Simulation summary

Sr2ScNbO6 (P4/mmm); MACE-MPA-0 (machine-learned potential); K0 146 GPa
MnSe (I-4m2); PBE+U; K0 46 GPa
KCrAs2S7 (C2); SevenNet-0 (machine-learned potential); K0 15 GPa
Sc3GaN4 (P4/mmm); SevenNet-0 (machine-learned potential); K0 226 GPa
Nb2Ru3Ag (R-3m); PET-OMat-S (machine-learned potential); K0 214 GPa
Sn5S2Se2Te (R-3m); PET-OMat-S (machine-learned potential); K0 48 GPa
Pd5AuSn2 (Amm2); PET-OMat-S (machine-learned potential); K0 138 GPa
InGaPSb (Pmm2); DFT (PBEsol); K0 58 GPa